DFT results

Formula  System  Functional  Remark  Result
Co at the coincidence interface of Cu(111) with bcc Ta(110)  one solute atom per 0.78 nm², matched at 14:10 surface cells, rotated by 10.2°, Ta strained by 3.1% and -2.7%  r²SCAN  not checked against measurements; an idealized interface, with no sites tried inside the Ta  minimum segregation energy over all sites, relative to a substitutional site in bulk Cu (negative if bound) -0.27 eV
Ge segregant at the coincidence interface between Cu(111) and β-Si3N4(0001)  most stable interstitial site, one solute atom per 0.50 nm², matched at 9:1 surface cells, rotated by 0°, Si3N4 strained by -0.3% and -0.3%  r²SCAN  not checked against measurements; an idealized interface, with no sites tried inside the Si3N4  solute segregation energy, referenced to a substitutional site in bulk Cu (negative values favour segregation) 1.13 eV
Al segregated at the Σ7 (321)[-111] symmetric tilt grain boundary in fcc Cu  substituting for Cu 1.8 Å from the boundary plane, one solute atom per 0.96 nm²  r²SCAN  this method missed its lab check  solute segregation energy, referenced to a substitutional site in bulk Cu (negative values favour segregation) -0.09 eV
Al at the coincidence-type interphase boundary between (111)-oriented Cu and (0001)-oriented, Ta-terminated trigonal Ta2N  one solute atom per 0.72 nm², matched at 13:9 surface cells, rotated by 13.9°, Ta2N strained by -1.2% and -1.2%  GGA-PBEsol  not checked against measurements; an idealized interface, with no sites tried inside the Ta2N  minimum segregation energy over all sites, relative to a substitutional site in bulk Cu (negative if bound) -0.06 eV
Ag at the coincidence interface of Cu(111) with Si-terminated 3C-SiC(111)  substituting on the most compressed Cu site, one solute atom per 0.72 nm², matched at 13:9 surface cells, rotated by 13.9°, SiC strained by -1.4% and -1.4%  r²SCAN  not checked against measurements; an idealized interface, with no sites tried inside the SiC  solute segregation energy, referenced to a substitutional site in bulk Cu (negative values favour segregation) 0.00 eV
Cl at the coincidence interface of Cu(111) with N-terminated WC-type TaN(0001)  one solute atom per 0.66 nm², matched at 4:3 surface cells, rotated by 30°, TaN strained by -0.6% and -0.6%  GGA-PBEsol  not checked against measurements; an idealized interface, with no sites tried inside the TaN  minimum segregation energy over all sites, relative to a substitutional site in bulk Cu (negative if bound) -0.21 eV
Mn segregant at the O-terminated Cu(111)/SiO2(0001) coincidence interface (SiO2 as α-quartz)  one solute atom per 0.66 nm², matched at 4:1 surface cells, rotated by 0°, SiO2 strained by 2.8% and 2.8%  GGA-PBEsol  not checked against measurements; an idealized interface, with no sites tried inside the SiO2  minimum segregation energy over all sites, relative to a substitutional site in bulk Cu (negative if bound) -0.97 eV
Cl at the Cu(111)/N-terminated wurtzite AlN(000-1) coincidence interface  one solute atom per 0.72 nm², matched at 13:9 surface cells, rotated by 13.9°, AlN strained by -2.2% and -2.2%  r²SCAN  not checked against measurements; an idealized interface, with no sites tried inside the AlN  minimum segregation energy over all sites, relative to a substitutional site in bulk Cu (negative if bound) -1.47 eV
Mn at the coherent Cu(111)/bilayer h-BN interface  one solute atom per 0.66 nm², matched at 1:1 surface cells, rotated by 0°, BN strained by 0.7% and 0.7%  rev-vdW-DF2  not checked against measurements; an idealized interface, with no sites tried inside the BN  minimum segregation energy over all sites, relative to a substitutional site in bulk Cu (negative if bound) 0.09 eV
Bi at the coincidence interface of Cu(111) with Ru(0001)  substituting on the most compressed Cu site, one solute atom per 0.72 nm², matched at 13:12 surface cells, rotated by 16.1°, Ru strained by -2.7% and -2.7%  r²SCAN  not checked against measurements; an idealized interface, with no sites tried inside the Ru  solute segregation energy, referenced to a substitutional site in bulk Cu (negative values favour segregation) 0.13 eV
Mg segregant at the N-terminated Cu(111)/TiN(111) coincidence interface  one solute atom per 0.66 nm², matched at 4:3 surface cells, rotated by 30°, TiN strained by -2.4% and -2.4%  RPBE  not checked against measurements; an idealized interface, with no sites tried inside the TiN; the two sides sheared, so it depends on the coverage  minimum segregation energy over all sites, relative to a substitutional site in bulk Cu (negative if bound) -1.15 eV